Simulation summary

InSrBa (space group Pnma, #62)
functional: r2SCAN
reflectance dip wavelength: 460 nm
reflectance at the local minimum of the reflection spectrum: 39 %